First-principles data

the aqueous cleavage of the Si-Si bond of SiF3-SiH3 (a cluster model of silicon) by water, 3 further explicit waters, in pure water, associative path; DLPNO-CCSD(T)/CBS//B3LYP-D4 plus ωB97M-V/SMD solvation (remark: this method missed its lab check; the change with temperature is unreliable); log10 of the Eyring rate per bond in s⁻¹ (80 °C, in pure water): -5.5; log10 of the Eyring rate per bond in s⁻¹ (160 °C, in pure water): -3.6